At the optPBE-vdW level, a neutral aluminum monovacancy (site 1 of 6) in ordered Ba₀.₂₅Ca₀.₇₅Al₂ (No. 8) (vs. pure elements, 36 atoms/cell) (remark: doubtful: it includes the strain energy of another functional's geometry) shows a defect formation enthalpy ΔH_f of 0.91 eV.
At the HSE06 level, WMoCr (P4/nmm) shows a D(E) averaged from about 0.2 eV below to about 0.2 eV above E_F of 0.384 states/eV per atom.